First-principles data

1. LuCu6O8 in Fm-3m, Ag substituting for Cu, 16.7% Ag: SCAN mean density of states in a window of roughly ±0.4 eV centred on EF 0.433 states/eV per atom
2. Nb3Ti4C3N4 in I4mm: DFT-PBEsol mean density of states in a window of roughly ±0.4 eV centred on EF 0.390 states/eV per atom